First-principles data

With DFT-PBEsol, we obtain for Na (Im-3m) an elastic tensor component C44 of 6.32 GPa and a νH of 0.344. In the lab, it shows a C44 of 4.19 GPa (cubic, single crystal, 299 K) and a Poisson's ratio of 0.34.

With DFT (LDA), we obtain for ordered Mg0.5Zn0.5O (P4/mmm) (uniaxial [100] strain of +2%, laterally clamped) (remark: without LO-TO splitting) a highest-frequency Γ mode without LO–TO splitting of 512 cm⁻¹.

Calculations on ordered Sn0.25Si0.75 (P-4m2) with PET-OMAD-S (machine-learned potential) yield a shear modulus (VRH average) of 35.39 GPa, a Young's modulus (Voigt–Reuss–Hill average) of 91.07 GPa, an elastic tensor component C11 of 126.7 GPa, an elastic tensor component C12 of 34.52 GPa, an elastic tensor component C13 of 53.40 GPa and an elastic tensor component C33 of 104.8 GPa.

With MACE-MPA-0 (machine-learned potential), we obtain for Mg6S5Se (P3m1) a formation energy from the elements of -1.39 eV atom⁻¹.